Calculations on the reaction O-H* + Ru(EtCp)2 → O-Ru(EtCp)* + EtCpH (Ru(EtCp)2 = bis(ethylcyclopentadienyl)ruthenium) at a full inhibitor layer of dichlorodimethylsilane (bound by SiMe2Cl2 + H* → SiC2H6Cl* + HCl; 2.8 per nm²) on amorphous SiO2 with 4.1 OH per nm² (1.45 nm² cell) with r2SCAN+rVV10 (remark: one patch of a glass that a learned potential made; the slab has a lower form) yield a reacting H-C distance at the transition state of 1.14 Å, a reacting Ru-O distance at the transition state of 2.81 Å, a reacting O-H distance at the transition state of 1.75 Å, a TS Ru–C distance (reacting, shortest of 5) of 2.19 Å and a d(Ru–C)_TS, longest of 5 reacting pairs of 2.43 Å.